Compound; Space group; System; Functional; Remark; Result
wurtzite aluminium nitride; -; Sc atom occupying an Al lattice site paired with interstitial N (Sc_Al–N_i), charge +2, spin 1/2, about Cs symmetry, nucleus: N with 4 Al at 1.84 to 1.91 Å, 3.02 Å from the atom with the most spin, mean of 2 alike; HSE06; the sign means little, as η is near 1; "quadrupolar coupling constant CQ for nitrogen-14 -0.20 MHz; asymmetry parameter of the electric-field-gradient (EFG) tensor 0.92"
diamond-cubic germanium; -; substitutional C dopant paired with a substitutional N dopant (C_Ge–N_Ge), at the measured lattice, charge -2, spin 1/2, about C1 symmetry, nucleus: N with 1 C at 1.24 Å and 1 Ge at 1.86 Å, part of the defect, 4.2 Å from the atom with the most spin; r2SCAN on HSE06 geometries; "probably depends on the cell's size; the sign means little, as η is near 1"; quadrupolar coupling constant CQ for nitrogen-14 -3.29 MHz
sinoite (disilicon dinitride oxide); -; C atom occupying a N lattice site paired with a P atom occupying a Si lattice site (C_N–P_Si), charge -1, spin 1/2, about C1 symmetry, nucleus: N with 2 Si at 1.68 to 1.70 Å and 1 P at 1.86 Å, 1.86 Å from the atom with the most spin; r2SCAN on HSE06 geometries; this charge is never the stable one; "quadrupolar coupling constant CQ for nitrogen-14 -2.24 MHz; spin density integrated over the atom's Voronoi cell 0.195 electrons"
beta-trisilicon tetranitride; -; Hf atom occupying a Si lattice site paired with a Mg atom occupying a Si lattice site (Hf_Si–Mg_Si), charge -1, spin 1/2, about Cs symmetry, nucleus: N with 1 Si at 1.69 Å, 1 Hf at 1.98 Å and 1 Mg at 2.01 Å, with the most spin; r2SCAN on HSE06 geometries; -; "quadrupolar coupling constant CQ for nitrogen-14 5.33 MHz; spin density integrated over the atom's Voronoi cell 0.691 electrons"
hexagonal lanthanum sesquioxide; P-3m1, no. 164; N atom occupying an O lattice site paired with a H interstitial (N_O–H_i), charge -1, spin 1/2, on the O site with 6 La at a mean 2.73 Å, about C3v symmetry, nucleus: N with 1 H at 1.05 Å and 6 La at 2.67 to 2.83 Å, part of the defect, 1.05 Å from the atom with the most spin; r2SCAN on HSE06 geometries; this charge is never the stable one; "quadrupolar coupling constant CQ for nitrogen-14 3.01 MHz; spin density integrated over the atom's Voronoi cell 0.052 electrons"
hexagonal gallium mononitride; -; Sn atom occupying a Ga lattice site paired with a H interstitial (Sn_Ga–H_i), charge +1, spin 1/2, about Cs symmetry, nucleus: N with 3 Ga at 1.95 to 1.97 Å and 1 Sn at 2.08 Å, 2.08 Å from the atom with the most spin; r2SCAN on HSE06 geometries; this charge is never the stable one; "quadrupolar coupling constant CQ for nitrogen-14 0.48 MHz; spin density integrated over the atom's Voronoi cell 0.127 electrons"
hexagonal boron nitride; -; Al atom occupying a B lattice site paired with a N monovacancy (Al_B–V_N), at the measured lattice, charge 0, spin 1/2, about C2 symmetry, nucleus: N with 3 B at 1.44 to 1.45 Å, 3.78 Å from the atom with the most spin, mean of 2 alike; r2SCAN on HSE06 geometries; -; "quadrupolar coupling constant CQ for nitrogen-14 0.11 MHz; spin density integrated over the atom's Voronoi cell 0.002 electrons"
corundum (aluminum(III) oxide); -; N atom occupying an O lattice site paired with a Cu interstitial (N_O–Cu_i), charge +3, spin 3/2, about C1 symmetry, nucleus: N with 1 Cu at 1.93 Å and 4 Al at 1.96 to 2.27 Å, part of the defect and with the most spin; HSE06; the sign means little, as η is near 1; "quadrupolar coupling constant CQ for nitrogen-14 -4.43 MHz; asymmetry parameter of the electric-field-gradient (EFG) tensor 0.99"